First-principles data

| formula | case | method | remark | A$_{iso}$(⁶⁹Ga) [MHz] | anisotropic part (A∥ − a$_{iso}$)/2 of the ⁶⁹Ga hyperfine interaction [MHz] |
|---|---|---|---|---|---|
| gallium nitride | substitutional In on the Ga site next to substitutional Be on the Ga site, charge 0, spin 1/2, about C1 symmetry, nucleus: Ga with 4 N at 1.91 to 1.94 Å, 1.94 Å from the atom with the most spin | PBEsol on HSE06 geometries | the isotropic part lacks core polarization | -71.8 | -1.50 |